Calculated properties

r²SCAN+rVV10 gives Os2Nb2La [I4/mmm] (along: 0 0 1) a theoretical tensile strength of 18.6 GPa and a critical tensile strain ε_c at peak stress of 48 %.